Formula	System	Method	Electron effective mass [m_e]
hexagonal BN	-1% biaxial strain in the (0001) plane	non-SCC DFTB+LJ (tight binding)	0.55